DFT results

P6/mmm VB2(10-12) on F-43m CdSe(110) by r²SCAN+rVV10 with HSE06 band edges (remark: this method failed a lab check: a barrier's change between two metals on one substrate) -> electron barrier -0.295 eV, hole barrier 1.69 eV
monoclinic Zn2V2O7(110)/tetragonal Li2CN2(213) interface, fit 3 by r²SCAN+rVV10 -> work of separation 0.806 J/m², shortest distance across 1.91 Å, interface dipole 0.398 eV